Formula	Space group	Functional	Result
Zr5Ti3Ge4O24	No. 5	DFT-r2SCAN	ρ 5.64 g/cm^3; energy above the convex hull of competing phases 58 meV per atom; atomisation energy per atom 6.46 eV/atom
Li3Ag3Pb2	R3m	DFT-r2SCAN	ρ 8.26 g/cm^3; energy above the convex hull of competing phases 32 meV per atom; atomisation energy per atom 2.57 eV/atom; Fermi-level density of states 0.25 per eV per atom
Cs4CaF6	No. 167	DFT-r2SCAN	ρ 4.37 g/cm^3; energy above the convex hull of competing phases 22 meV per atom; atomisation energy per atom 4.16 eV/atom
CaSnN2	No. 33	DFT-r2SCAN	ρ 4.70 g/cm^3; energy above the convex hull of competing phases 25 meV per atom; atomisation energy per atom 4.31 eV/atom